Computed values

amorphous WO3 with 4.1 OH per nm² (a model of tungsten's native oxide) versus amorphous SiO2 with 4.1 OH per nm², initial uptake of methoxo(methyl)bis(methylcyclopentadienyl)hafnium with no inhibitor, precursor at 10 Pa | transition-state theory on HSE06-D3(BJ)//r2SCAN+rVV10 (no better than guessing on published processes) (remark: r2SCAN+rVV10 missed its lab check on sticking probabilities; first steps on ideal surfaces, not a film's selectivity; one patch of a glass that a learned potential made; the reference surface relaxed to a lower form; the slab has a lower form; this approach missed its lab check on selectivity; uptake on oxidised W may be too high) | log₁₀(r(oxidised W)/r(SiO<sub>2</sub>)), T = 150 °C: 0.0 | log₁₀(r(oxidised W)/r(SiO<sub>2</sub>)), T = 250 °C: 0.4 | log₁₀(r(oxidised W)/r(SiO<sub>2</sub>)), T = 350 °C: 1.3